Simulation summary

| Compound | Symmetry | Method | Remark | Result |
|---|---|---|---|---|
| Tb2(CN2)3 | No. 167 | HSE06 hybrid DFT | 4f levels left out | calculated least direct gap 5.26 eV |
| MgSO4 | Cmcm | HSE06 hybrid DFT | - | calculated least direct gap 7.98 eV |
| neodymium orthoantimonate | No. 14 | HSE06 hybrid DFT | 4f levels left out | calculated least direct gap 4.15 eV; calculated band gap with spin-orbit coupling 4.11 eV |
| KV3O7 | No. 12 | HSE06 hybrid DFT | - | calculated least direct gap 1.91 eV |